Simulation summary

[r²SCAN+rVV10] amorphous SiO2 film surface with an areal OH density of 4.1/nm², MoCl5 adsorbed on a full inhibitor layer of phenol (bound by phenol + OH* → C6H5O* + H2O; 4.1 per nm²), less one molecule per cell,, 1.45 nm² cell (remark: not checked against measurements; one patch of a glass that a learned potential made; the slab has a lower form): adsorption energy for molecular (undissociated) adsorption, negative if favorable = -0.73 eV
[optB88-vdW//r²SCAN+rVV10] hydroxylated m-HfO2(-111) (2.3 terminal OH/nm², 2.3 bridging OH/nm²), reaction Ru(tmm)(CO)3 → Ru(tmm)(CO)2* + CO (Ru(tmm)(CO)3 = tricarbonyl(trimethylenemethane)ruthenium) at a full inhibitor layer of (dimethylamino)trimethylsilane (bound by SiMe3(NMe2) + H* → SiC3H9* + C2H7N; 3.1 per nm²), less one molecule per cell,, 1.31 nm² cell (remark: not checked against measurements; the reference layer relaxed to a lower form): ETS relative to the separated reactants = 1.70 eV, energy barrier with respect to the adsorbed state = 2.37 eV, inhibitor-induced shift in transition-state energy (inhibited minus uninhibited surface, each at its best site) = 1.20 eV, reaction energy to the adsorbed products, relative to the separated reactants = 1.58 eV, overall reaction energy, separated reactants to separated products = 1.59 eV
[transition-state theory on r²SCAN+rVV10] bare Cu(111), reaction C6H9* + H2 → BuCCH + H* at a full inhibitor layer of 1-hexyne (bound by BuCCH → C6H9* + ½ H2; 6.1 per nm²), 1.48 nm² cell, gas at 10 Pa (remark: this method missed its lab check on layers' densities and losses; a higher saddle may lie on the way; a lower path may exist): lg(r_net / s⁻¹) per site, competing pathways excluded, T = 150 °C = -11.9, lg(r_net / s⁻¹) per site, competing pathways excluded, T = 250 °C = -9.1, lg(r_net / s⁻¹) per site, competing pathways excluded, T = 350 °C = -7.1, lg(r_net / s⁻¹) per site, competing pathways excluded, T = 450 °C = -5.7
[optB88-vdW//r²SCAN+rVV10] amorphous Si3N4 with surface densities of 4.3 NH2 and 4.3 NH per nm², bis(ethylcyclopentadienyl)ruthenium adsorbed on a full inhibitor layer of 1,2-ethanedithiol (bound by ethanedithiol + NH2* → C2H5S2* + NH3; 3.4 per nm²), 1.16 nm² cell (remark: not checked against measurements; crowded by its periodic images; one patch of a glass that a learned potential made; the reference layer relaxed to a lower form; the slab has a lower form): adsorption energy for molecular (undissociated) adsorption, negative if favorable = -0.96 eV
[transition-state theory on r²SCAN+rVV10] bare Ru(0001) surface, reaction Ru(EtCp)2 → C14H17Ru* + H* (by C-H scission; Ru(EtCp)2 = bis(ethylcyclopentadienyl)ruthenium) at a full inhibitor layer of phenol (bound by phenol → C6H5O* + ½ H2; 2.5 per nm²), 1.57 nm² cell, gas at 10 Pa (remark: not checked against measurements; the inhibitors move aside, over an unknown barrier; with estimated vibrations): activation energy of the reaction from the adsorbed state, from the local Arrhenius slope at 250 °C = 2.37 eV, log10 of the frequency factor for reaction of the adsorbed molecule in s⁻¹ at 250 °C = 12.8, base-10 logarithm of the unimolecular rate constant from the adsorbed state in s⁻¹ at 250 °C = -10.0, log kb (base 10, backward reaction, s⁻¹) at 250 °C = 5.5, log10 of the reaction probability at 250 °C = -20.1
[transition-state theory on rev-vdW-DF2//r²SCAN+rVV10] bare TiN(100), reaction [CH3O]* + Mo(CO)6 → [CH3O]Mo(CO)5* + CO at a full inhibitor layer of trimethoxy(propyl)silane (bound by Si(nPr)(OMe)3 → SiC5H13O2* + CH3O*; 1.7 per nm²), less one molecule per cell,, 1.78 nm² cell, gas at 10 Pa (remark: not checked against measurements; an upper limit; other bonds change too; with estimated vibrations): lg(r_net / s⁻¹) per site, competing pathways excluded, T = 150 °C = 2.9, lg(r_net / s⁻¹) per site, competing pathways excluded, T = 250 °C = 2.8, lg(r_net / s⁻¹) per site, competing pathways excluded, T = 350 °C = 2.8
[transition-state theory on r²SCAN+rVV10] bare W(110) surface, reaction [C8H17S]* + HfCp(NMe2)3 → NMe2* + [C8H17S]Hf(C5H5)(NMe2)2 (HfCp(NMe2)3 = (cyclopentadienyl)tris(dimethylamido)hafnium) at a full inhibitor layer of 1-octanethiol (bound by OctSH → C8H17S* + ½ H2; 6.1 per nm²), less one molecule per cell,, 1.48 nm² cell, gas at 10 Pa (remark: not checked against measurements; an inhibitor lifts off the surface, over an unknown barrier; from a constrained structure, not a true saddle; the final products' energy is unknown; with estimated vibrations): lg(r_net / s⁻¹) per site, competing pathways excluded, T = 150 °C = -77.0, lg(r_net / s⁻¹) per site, competing pathways excluded, T = 250 °C = -63.7, lg(r_net / s⁻¹) per site, competing pathways excluded, T = 350 °C = -54.6
[optB88-vdW//r²SCAN+rVV10] amorphous Al2O3 with 7.2 OH per nm², carrying the product of O-H* + MoO2Br2 → O-MoO2Br* + HBr, reaction MoO2Br* + H2 → MoHO2* + HBr, 1.11 nm² cell (remark: not checked against measurements; one patch of a glass that a learned potential made; the slab has a lower form): energy barrier with respect to the adsorbed state = 1.71 eV, ETS relative to the separated reactants = 1.58 eV, reaction energy to the adsorbed products, relative to the separated reactants = 1.09 eV, overall reaction energy, separated reactants to separated products = 1.47 eV, energy of desorption of the volatile product = 0.38 eV
[RPBE//r²SCAN+rVV10] bare Co(0001), dichlorobis(cyclopentadienyl)hafnium adsorbed, 0.84 nm² cell (remark: not checked against measurements; crowded by its periodic images; the adsorbed molecule has a nearly broken bond): adsorption energy for molecular (undissociated) adsorption, negative if favorable = 1.33 eV
[HSE06-D3(BJ)//r²SCAN+rVV10] wurtzite ZnO(0001) surface hydroxylated with 5.6 OH/nm² at bridging sites, reaction [C6H6N]* + MoCl5 → Cl* + [C6H6N]MoCl4 at a full inhibitor layer of aniline (bound by aniline + OH* → C6H6N* + H2O; 4.9 per nm²), less one molecule per cell,, 1.44 nm² cell (remark: not checked against measurements; in the adsorbed product the ligand only bridges to the surface; its electronic state is in doubt; other bonds change too; the polar slab has an unscreened field; the reference layer relaxed to a lower form): reaction energy to the adsorbed products, relative to the separated reactants = -2.18 eV